* amorphous In-Ga-Zn-O (In:Ga:Zn = 3:1:1), In atom (bonded to 6 O at 2.05 to 2.34 Å), sample 7, generated by quenching, no defect introduced: HSE06 on r2SCAN geometries (remark: such values missed their lab check, which had only other elements; a learned potential made the glass) quadrupole coupling C_Q of ¹¹⁵In -312 MHz
* amorphous indium zinc oxide with an atomic In:Zn ratio of 2:1, In atom (bonded to 5 O at 2.06 to 2.21 Å), sample 7, generated by quenching, no defect introduced: HSE06 on r2SCAN geometries (remark: such values missed their lab check, which had only other elements; a learned potential made the glass; the sign means little, as η is near 1) quadrupole coupling C_Q of ¹¹⁵In -81 MHz
* amorphous indium gallium oxide with an atomic In:Ga ratio of 1:2, In atom (bonded to 6 O; to 5 O without the defect; 3.20 Å from the defect) at an O vacancy (charge +2; the missing O was bonded to 2 In and 1 Ga; nearest metals Ga at 2.0 Å, In at 2.1 Å, In at 2.5 Å, In at 3.0 Å and In at 3.2 Å): HSE06 on r2SCAN geometries (remark: such values missed their lab check, which had only other elements; a learned potential made the glass) quadrupole coupling C_Q of ¹¹⁵In 188 MHz
* amorphous indium zinc oxide with an atomic In:Zn ratio of 5:1, In atom (bonded to 6 O; to 7 O without the defect; 3.74 Å from the defect) at an O vacancy with one H 2.3 Å away (charge -1; as H on metal; the missing O was bonded to 1 In and 2 Zn; the metals nearest to the vacant site are Zn at 1.5 Å, Zn at 1.6 Å, In at 1.8 Å, In at 3.0 Å and In at 3.7 Å): HSE06 on r2SCAN geometries (remark: such values missed their lab check, which had only other elements; a learned potential made the glass; it may ionize in a larger cell; metals trap two of the electrons, and in HSE06 such forms are almost never as stable as charge +1) quadrupole coupling C_Q of ¹¹⁵In 242 MHz
* amorphous indium gallium oxide with an atomic In:Ga ratio of 2:1, In atom (bonded to 6 O at 2.02 to 2.27 Å), sample 6, generated by quenching, no defect introduced: HSE06 on r2SCAN geometries (remark: such values missed their lab check, which had only other elements; a learned potential made the glass) quadrupole coupling C_Q of ¹¹⁵In -220 MHz
* amorphous In-Ga-Zn-O (In:Ga:Zn = 2:1:3), In atom (bonded to 6 O at 2.14 to 2.27 Å), sample 4, generated by quenching, no defect introduced: r2SCAN (remark: such values missed their lab check, which had only other elements; a learned potential made the glass) quadrupole coupling C_Q of ¹¹⁵In -102 MHz, field-gradient asymmetry η 0.64
* amorphous In-Ga-Zn-O (In:Ga:Zn = 3:2:1), In atom (with a share of the trapped electrons; neighbours O at 2.16, 2.21 and 2.48 Å; nearest metal In at 2.97 Å; 3.63 Å from the defect) at an O vacancy holding one H (charge -1; as H on metal; the missing O was bonded to 1 In, 2 Ga and 1 Zn; nearest metals Ga at 1.8 Å, Ga at 2.2 Å, In at 2.5 Å, Ga at 3.0 Å and Zn at 3.2 Å): r2SCAN (remark: such values missed their lab check, which had only other elements; a learned potential made the glass; it may ionize in a larger cell; metals trap two of the electrons, and in HSE06 such forms are almost never as stable as charge +1; includes a lasting rearrangement of the glass) quadrupole coupling C_Q of ¹¹⁵In 331 MHz, field-gradient asymmetry η 0.60
* amorphous In-Ga-Zn-O (In:Ga:Zn = 4:1:1), In atom (bonded to 5 O; 3.98 Å from the defect) at an O vacancy holding one H (charge +1; as H on metal; the missing O was bonded to 3 In; nearest metals In at 2.1 Å, In at 2.2 Å, In at 2.2 Å, In at 3.0 Å and In at 3.5 Å): LAK on r2SCAN geometries (remark: such values missed their lab check, which had only other elements; a learned potential made the glass; the sign means little, as η is near 1) quadrupole coupling C_Q of ¹¹⁵In 174 MHz
* amorphous In-Ga oxide (In:Ga = 3:1), In atom (bonded to 5 O at 2.06 to 2.18 Å), defect-free, quenched sample 8: r2SCAN (remark: such values missed their lab check, which had only other elements; a learned potential made the glass) quadrupole coupling C_Q of ¹¹⁵In 262 MHz, field-gradient asymmetry η 0.60
* amorphous In-Zn oxide (In:Zn = 1:3), In atom (bonded to 6 O; 3.16 Å from the defect) at an O vacancy with one H 3.5 Å away (charge -1; as H on metal; the missing O was bonded to 1 In and 3 Zn; the metals nearest to the vacant site are Zn at 1.5 Å, Zn at 2.0 Å, Zn at 2.1 Å, In at 2.1 Å and In at 3.5 Å): LAK on r2SCAN geometries (remark: such values missed their lab check, which had only other elements; a learned potential made the glass; it may ionize in a larger cell; metals trap two of the electrons, and in HSE06 such forms are almost never as stable as charge +1) quadrupole coupling C_Q of ¹¹⁵In -337 MHz
* amorphous In-Ga-Zn-O (In:Ga:Zn = 1:1:2), In atom (bonded to 6 O; 2.71 Å from the defect) at interstitial H (charge -1; as a hydroxyl; nearest metals Zn at 2.4 Å, In at 2.6 Å, In at 2.7 Å, Ga at 2.9 Å and Zn at 2.9 Å): HSE06 on r2SCAN geometries (remark: such values missed their lab check, which had only other elements; a learned potential made the glass; it may ionize in a larger cell; metals trap two of the electrons, and in HSE06 such forms are almost never as stable as charge +1; includes a lasting rearrangement of the glass; the sign means little, as η is near 1) quadrupole coupling C_Q of ¹¹⁵In -353 MHz
* glassy In2O3, In atom (with a share of the trapped electrons; neighbours O at 2.14, 2.20, 2.20, 2.28 and 2.30 Å; nearest metal In at 3.14 Å; 2.22 Å from the defect) at an O vacancy (charge 0; the missing O was bonded to 4 In; nearest metals In at 2.0 Å, In at 2.2 Å, In at 2.5 Å, In at 2.5 Å and In at 3.4 Å): r2SCAN (remark: such values missed their lab check, which had only other elements; a learned potential made the glass; it may ionize in a larger cell; the sign means little, as η is near 1) quadrupole coupling C_Q of ¹¹⁵In -141 MHz, field-gradient asymmetry η 0.93
* amorphous indium gallium oxide with an atomic In:Ga ratio of 1:1, In atom (bonded to 6 O; 3.14 Å from the defect) at an O vacancy (charge +2; the missing O was bonded to 1 In and 2 Ga; nearest metals Ga at 1.8 Å, Ga at 2.3 Å, In at 2.5 Å, In at 3.1 Å and In at 3.4 Å): HSE06 on r2SCAN geometries (remark: such values missed their lab check, which had only other elements; a learned potential made the glass) quadrupole coupling C_Q of ¹¹⁵In -258 MHz
* amorphous In-Ga-Zn oxide (In:Ga:Zn = 5:1:3), In atom (bonded to 5 O; to 6 O without the defect; 3.87 Å from the defect) at an O vacancy (charge +2; the missing O was bonded to 2 In and 2 Zn; nearest metals In at 2.1 Å, Zn at 2.4 Å, In at 2.5 Å, Zn at 2.7 Å and Zn at 2.9 Å): LAK on r2SCAN geometries (remark: such values missed their lab check, which had only other elements; a learned potential made the glass; includes a lasting rearrangement of the glass) quadrupole coupling C_Q of ¹¹⁵In 192 MHz
* amorphous In-Ga-Zn oxide (In:Ga:Zn = 1:2:1), In atom (bonded to 5 O; 3.62 Å from the defect) at an O vacancy (charge +2; the missing O was bonded to 2 Ga and 2 Zn; nearest metals Ga at 2.1 Å, Zn at 2.2 Å, Zn at 2.5 Å, Ga at 2.6 Å and Ga at 3.4 Å): HSE06 on r2SCAN geometries (remark: such values missed their lab check, which had only other elements; a learned potential made the glass) quadrupole coupling C_Q of ¹¹⁵In 348 MHz
* amorphous In-Ga-Zn-O (In:Ga:Zn = 2:1:2), In atom (bonded to 6 O at 2.14 to 2.29 Å), sample 7, generated by quenching, no defect introduced: HSE06 on r2SCAN geometries (remark: such values missed their lab check, which had only other elements; a learned potential made the glass) quadrupole coupling C_Q of ¹¹⁵In 102 MHz
* amorphous In-Ga-Zn-O (In:Ga:Zn = 5:1:6), In atom (bonded to 6 O; 3.93 Å from the defect) at an O vacancy holding one H (charge -1; as H on metal; the missing O was bonded to 2 In and 2 Zn; nearest metals Zn at 2.0 Å, In at 2.0 Å, Zn at 2.2 Å, In at 2.4 Å and Zn at 3.1 Å): HSE06 on r2SCAN geometries (remark: such values missed their lab check, which had only other elements; a learned potential made the glass; it may ionize in a larger cell; metals trap two of the electrons, and in HSE06 such forms are almost never as stable as charge +1) quadrupole coupling C_Q of ¹¹⁵In 261 MHz
* amorphous In-Ga-Zn-O (In:Ga:Zn = 1:1:4), In atom (bonded to 5 O; 3.85 Å from the defect) at an O vacancy holding one H (charge -1; as H on metal; the missing O was bonded to 1 Ga and 2 Zn; nearest metals Zn at 1.4 Å, Ga at 1.8 Å, Zn at 2.0 Å, Zn at 3.4 Å and In at 3.6 Å): r2SCAN (remark: such values missed their lab check, which had only other elements; a learned potential made the glass; it may ionize in a larger cell; metals trap two of the electrons, and in HSE06 such forms are almost never as stable as charge +1) quadrupole coupling C_Q of ¹¹⁵In -187 MHz, field-gradient asymmetry η 0.43
* amorphous In-Ga-Zn oxide (In:Ga:Zn = 2:1:1), In atom (bonded to 6 O; 3.99 Å from the defect) at an O vacancy holding one H (charge -1; as H on metal; the missing O was bonded to 2 In and 1 Ga; nearest metals In at 2.0 Å, In at 2.1 Å, Ga at 2.1 Å, Zn at 2.7 Å and Zn at 3.2 Å): r2SCAN (remark: such values missed their lab check, which had only other elements; a learned potential made the glass; it may ionize in a larger cell; metals trap two of the electrons, and in HSE06 such forms are almost never as stable as charge +1) quadrupole coupling C_Q of ¹¹⁵In -150 MHz, field-gradient asymmetry η 0.31
* amorphous In-Ga-Zn oxide (In:Ga:Zn = 10:1:1), In atom (bonded to 6 O; 3.90 Å from the defect) at an O vacancy (charge 0; the missing O was bonded to 4 In; nearest metals In at 1.4 Å, In at 2.1 Å, In at 2.2 Å, In at 2.5 Å and In at 3.8 Å): r2SCAN (remark: such values missed their lab check, which had only other elements; a learned potential made the glass; it may ionize in a larger cell) quadrupole coupling C_Q of ¹¹⁵In -192 MHz, field-gradient asymmetry η 0.56
* amorphous indium zinc oxide with an atomic In:Zn ratio of 1:1, In atom (bonded to 6 O; 3.09 Å from the defect) at interstitial H (charge +1; as a hydroxyl; nearest metals In at 2.6 Å, In at 2.7 Å, In at 2.7 Å, In at 2.8 Å and In at 2.9 Å): HSE06 on r2SCAN geometries (remark: such values missed their lab check, which had only other elements; a learned potential made the glass) quadrupole coupling C_Q of ¹¹⁵In 158 MHz
* low-density amorphous InGaZnO4 (5.24 g/cm³), In atom (bonded to 6 O; 3.79 Å from the defect) at interstitial H (charge +1; as a hydroxyl; nearest metals Zn at 2.5 Å, In at 2.7 Å, Zn at 3.0 Å, Zn at 3.1 Å and Ga at 3.4 Å): HSE06 on r2SCAN geometries (remark: such values missed their lab check, which had only other elements; a learned potential made the glass; includes a lasting rearrangement of the glass) quadrupole coupling C_Q of ¹¹⁵In -114 MHz
* amorphous indium gallium oxide with an atomic In:Ga ratio of 1:5, In atom (bonded to 5 O at 2.07 to 2.30 Å), sample 3, generated by quenching, no defect introduced: r2SCAN (remark: such values missed their lab check, which had only other elements; a learned potential made the glass) quadrupole coupling C_Q of ¹¹⁵In 88 MHz, field-gradient asymmetry η 0.58
* amorphous In-Ga-Zn-O (In:Ga:Zn = 3:1:2), In atom (bonded to 6 O; 2.79 Å from the defect) at interstitial H (charge +1; as a hydroxyl; nearest metals Zn at 2.4 Å, In at 2.5 Å, Zn at 2.7 Å, In at 2.8 Å and Ga at 2.8 Å): r2SCAN (remark: such values missed their lab check, which had only other elements; a learned potential made the glass) quadrupole coupling C_Q of ¹¹⁵In -209 MHz, field-gradient asymmetry η 0.56
* amorphous In-Ga-Zn-O (In:Ga:Zn = 2:3:1), In atom (bonded to 5 O at 2.04 to 2.43 Å), sample 5, generated by quenching, no defect introduced: HSE06 on r2SCAN geometries (remark: such values missed their lab check, which had only other elements; a learned potential made the glass) quadrupole coupling C_Q of ¹¹⁵In 258 MHz
* amorphous In-Zn oxide (In:Zn = 1:2), In atom (bonded to 5 O; 2.29 Å from the defect) at an O vacancy (charge 0; the missing O was bonded to 2 In and 2 Zn; nearest metals Zn at 2.1 Å, Zn at 2.2 Å, In at 2.3 Å, In at 2.6 Å and Zn at 3.3 Å): LAK on r2SCAN geometries (remark: such values missed their lab check, which had only other elements; a learned potential made the glass) quadrupole coupling C_Q of ¹¹⁵In -273 MHz